First-principles data

r2SCAN gives the CrRu2 (001) surface in C2/m, monoclinic (12.0 Å thick layer) (remark: doubtful) a net spin moment of 0.55 μB/atom. PBEsol predicts that the beta-Pu2O3 (0001) surface (11.7 Å thick layer) has a net spin moment of 2.00 μB/atom.